First-principles data

r²SCAN run on monoclinic Hf4S5Se2Te (Cm) (remark: doubtful: it includes the strain energy of another functional's geometry) finished: formation energy = -1.64 eV/atom
GGA-PBE run on tetragonal CsK3 intermetallic (P4/mmm) finished: formation energy = 0.01 eV/atom
r²SCAN run on tetragonal hafnium titanium chromium nitride Hf5TiCr2N8 (I4/mmm) finished: formation energy = -1.69 eV/atom
GGA-PBE run on monoclinic Cd2TeSe (Cm) finished: formation energy = -0.52 eV/atom
r²SCAN run on Pt6GeGa2 (P-6) finished: formation energy = -0.45 eV/atom
rev-vdW-DF2 run on PdTaNbS6 (Cm), sheet, 1 layer finished: formation energy = -0.91 eV/atom
r2SCAN+rVV10 run on WMoS3Te (Pm), sheet, 1 layer (remark: doubtful: it includes the strain energy of another functional's geometry) finished: formation energy = -0.71 eV/atom
GGA-PBE run on orthorhombic PbSiGe6 (Amm2) finished: formation energy = 0.13 eV/atom